DFT results

According to ωB97X-D3(BJ), gaseous ZrCl3(SMe) (name: trichloro(methanethiolato)zirconium) has a maximum Cl–Zr–S valence angle of 110 degrees.